Calculated properties

Calculations on the (11-20) Si2CGe surface (space group R3m) (5.2 Å film) with DFT-PBE yield a surface energy γ of 0.6 J m⁻². With PET-OMat-S (machine-learned potential), we obtain for the (10-10) Zr2CN surface (space group R-3m) (5.7 Å film) a surface energy γ of 2.9 J m⁻². With DFT-PBE, we obtain for the (100) Na3WMo2O6 surface (space group C2/m) (10.1 Å film) a surface energy γ of 1.2 J m⁻². Calculations on the (010) surface of Li2ScBiS4 (space group C2/m) (5.7 Å film) with PET-OMat-S+D3(BJ) (machine-learned potential) yield a surface energy γ of 1.1 J m⁻². Calculations on the (010) surface of InGaN2 (space group Pmc21) (17.5 Å film) with SevenNet-0 (machine-learned potential) yield a surface energy γ of 1.2 J m⁻². With PET-OMat-S (machine-learned potential), we obtain for the (11-20) nickel monoaluminide surface (space group R-3m) (6.8 Å film) a surface energy γ of 1.6 J m⁻². With DFT-PBE, we obtain for the (100) platinum digermanide surface (space group Pnnm) (11.7 Å film) a surface energy γ of 1.4 J m⁻². When In (I4/mmm) is measured, the mean surface energy is 0.63 J/m² (generally measured just below the melting point). With r2SCAN+SOC, we obtain for the (111) bcc indium surface (8.8 Å film) a surface energy γ of 0.3 J m⁻². With DFT-PBEsol, we obtain for the (11-20) ordered Ga0.5Al0.5As surface (space group R3m) (10.0 Å film) a surface energy γ of 0.8 J m⁻². With MACE-MPA-0 (machine-learned potential), we obtain for the (11-20) In2CuIrSn2 surface (space group R-3m) (9.0 Å film) a surface energy γ of 0.6 J m⁻². With r2SCAN+rVV10, we obtain for the (110) TiTaRu2 surface (space group Fm-3m) (8.8 Å film) (remark: doubtful: it includes the strain energy of another functional's geometry) a surface energy γ of 2.7 J m⁻². With DFT-PBE, we obtain for the (0001) Pt2Ni surface (space group P-3m1) (12.9 Å film) (remark: doubtful: it includes the strain energy of another functional's geometry) a surface energy γ of 1.0 J m⁻².